First-principles data

r²SCAN+rVV10 predicts that a (010)-oriented surface of GaInNAs (Cm, #8) (3.7 Å thin film) has an E_vac − E_CBM of 3.67 eV.
r2SCAN gives a chlorine substitutional on tellurium (Cl_Te) (next to 1 Pt and 2 V) in a sheet of V2PtTe6 (substituted fraction x = 1/18) (remark: doubtful) an electron work function of 5.12 eV.
HSE06 predicts that the (110) surface of Ir4Rh (I4/m) (12.8 Å film) has an electron work function of 5.07 eV.
r2SCAN gives SnY (P21/m, #11) a Debye temperature from elastic constants of 268.1 K.
rVV10 gives Ni3GeTe2 (P63/mmc) a density of states N(E) averaged over approximately EF ± 0.4 eV of 0.630 states/eV per atom, a Hill shear modulus of 20.63 GPa, a VRH Young's modulus of 55.14 GPa, an elastic stiffness c11 of 128.1 GPa, an elastic stiffness c12 of 87.70 GPa and an elastic stiffness c13 of 23.36 GPa.
r²SCAN+SOC gives a barium substitutional on strontium (Ba_Sr) (site 1 of 2) in Sr8Sb5Te (I-4, #82) (substituted fraction x = 1/16) a density of states N(E) averaged over approximately EF ± 0.4 eV of 0.516 states/eV per atom.
HSE06 predicts that a (100)-oriented surface of In2AgPSe2 (I-4m2, #119) (4.2 Å thin film) has a calculated direct band gap of 1.166 eV.
HISS predicts that a slab model of the (11-20) surface of AuLaGe (thickness t ≈ 9 Å (ordered-cell indices), Ag substitution at the outermost Au sites) has a calculated Eg of 0.00 eV.
rev-vdW-DF2 predicts that MoWS2Se2 (P2/m) has a lowest photon energy hν with α ≥ 10 μm⁻¹ of 1.833 eV, a reflectance at 589 nm of 45.09 %, a real refractive index (589 nm) of 4.953, an optical constant k at λ = 589 nm of 0.800, a real refractive index (193 nm) of 1.606 and an optical constant k at λ = 193 nm of 2.281.
r²SCAN+D4 gives CdZn2Mg2O5 (Imm2, #44) (remark: doubtful) a directional harmonic mean hole mass ⟨1/mh*⟩⁻¹ of 0.818 m₀.
mBEEF predicts that a neutral Si vacancy (next to 1 C) in Si6CGe5 (C222) (24-atom cell, from the pure elements) (remark: doubtful: it includes the strain energy of another functional's geometry) has an E_f of 2.45 eV.
HISS predicts that a (010)-oriented surface of CdPb3SeTe3 (Cm, #8) (8.8 Å thin film) (remark: doubtful: it includes the strain energy of another functional's geometry) has a surface energy of 0.27 J/m2.
TM gives Al8Pt2Rh3Co (Cm, #8) (remark: doubtful: it includes the strain energy of another functional's geometry) an enthalpy of formation of -0.79 eV/atom.
r²SCAN+SOC gives a (010)-oriented surface of InLaO3 (P21/m, #11) (4.1 Å thin film) (remark: doubtful: it includes the strain energy of another functional's geometry) a surface energy of 0.90 J/m2.
HSE06 gives a (110)-oriented surface of BiHgBaNa (F-43m, #216) (5.7 Å thin film) an E_vac − E_CBM of 2.22 eV.
PBEsol predicts that Fe2CoSnN (P4/mmm) has an a of 3.804 Å and a lattice parameter c of 3.814 Å.